DFT results

Q: What does PBE+U give for SrTi2Mn2O9 [Pmmn]?
A: The atomic volume is 12.0 Å³/atom.

Q: What does DFT (PBEsol) give for monoclinic aluminium niobate [C2/m, no. 12]?
A: The atomic volume is 11.8 Å³/atom.